We ran r2SCAN on r2SCAN+rVV10 geometries on an unsupported 8-cation-layer HfO$_{2}$ (-101) slab cleaved from the monoclinic P21/c phase (with 3 NH in place of 3 O per face in a 35 Å² surface unit cell) (remark: not checked against measurements; sensitive to the arrangement of H) and found that its magnitude of the difference between its faces' vacuum levels is 0.01 eV.